First-principles data

CoLa<sub>4</sub>Sn<sub>8</sub> (Pmm2) / DFT-r2SCAN / compression modulus: 56 GPa
Mo<sub>5</sub>PdV<sub>6</sub> (Immm) / DFT-r2SCAN / compression modulus: 233 GPa
Hf2Ga3Al (Cmmm) / DFT-r2SCAN / compression modulus: 116 GPa
Ag<sub>6</sub>Si (P4/mmm) / DFT-r2SCAN / compression modulus: 97 GPa